optB88-vdW//r2SCAN+rVV10 predicts that the reaction MoCl5 → MoCl4* + Cl* at a full inhibitor layer of ethanol (bound by EtOH + OH* → C2H5O* + H2O; 4.7 per nm²), less one molecule per cell, on amorphous Ta2O5 surface with an OH density of 4.7 nm⁻² (1.27 nm² of surface per supercell) (remark: not checked against measurements; one patch of a glass that a learned potential made; other bonds change too; the slab has a lower form) has an energy of the adsorbed products relative to the separated reactants of -0.34 eV.

rev-vdW-DF2 gives CHNH2* → NH2* + CH* on Si-terminated Mo3Si(110) (remark: not checked against measurements) a ΔEr (each adsorbed species calculated separately) of -0.39 eV.

rev-vdW-DF2 gives the reaction RhH(PF3)4* → Rh(PF3)4* + H* on Al/Rh-terminated RhAl(110) (remark: this method puts whole depositions too far uphill) a ΔEr (each adsorbed species calculated separately) of -1.43 eV.

r2SCAN+rVV10//rev-vdW-DF2 predicts that the reaction of adsorbed HF with adsorbed O to form adsorbed OH and adsorbed F on molybdenum (110) (remark: not checked against measurements) has a ΔEr (each adsorbed species calculated separately) of -0.71 eV.

optB88-vdW//r2SCAN+rVV10 predicts that the reaction Ru(EtCp)2 → C14H17Ru* + H* (by C-H scission, on the surface's metal atoms; Ru(EtCp)2 = bis(ethylcyclopentadienyl)ruthenium) at a full inhibitor layer of butanal (bound by butanal → C4H7O* + ½ H2; 5.6 per nm²), less one molecule per cell, on clean TiN(100) surface (1.78 nm² of surface per supercell) (remark: not checked against measurements) has an energy of the adsorbed products relative to the separated reactants of 1.42 eV.

HSE06-D3(BJ)//r2SCAN+rVV10 gives the reaction Mo(C6H6)(C6H6·H)* + H2 → Mo(C6H6·H)(H2)* + C6H6 (with further changes of bonds, with the co-reactant's H-H bond parted) on amorphous SiO2 with 4.1 OH per nm², carrying the product of O-H* + Mo(C6H6)2 → O-Mo(C6H6)(C6H6·H)* (1.45 nm² of surface per supercell) (remark: not checked against measurements; one patch of a glass that a learned potential made; other bonds change too; the precursor's own reaction is doubtful; the slab has a lower form) a reaction energy including product desorption, relative to the separated reactants of 0.98 eV.

r2SCAN+rVV10//rev-vdW-DF2 predicts that the reaction Co(iPr-dad)* → Co(CH3CH(CH3)NCHCHNC(CH3)CH3)* + H* on Al/Co-terminated CoAl(110) (iPr-dad: 1,4-diisopropyl-1,4-diazabutadiene) (remark: this method puts whole depositions too far uphill; the energy of spin polarization is rev-vdW-DF2's; the slab's lower magnetic state isn't used) has a ΔEr (each adsorbed species calculated separately) of -0.38 eV.

RPBE//rev-vdW-DF2 gives the elementary step *SiClF3 → *SiF3 + *Cl on tetragonal-phase MoSi2(110) with mixed Mo/Si termination (remark: not checked against measurements) a ΔEr (each adsorbed species calculated separately) of -1.14 eV.